- 1T-tin diselenide, Ir replacing Sn (IrSn), 1 out of 9: rev-vdW-DF2 (remark: doubtful: it includes the strain energy of another functional's geometry) energy of substitution -0.04 eV
- Pb$_4$Cd$_2$Te$_3$Se$_3$ [C2, no. 5]: DFT (r2SCAN) cell volume per atom 30.4 Å³/atom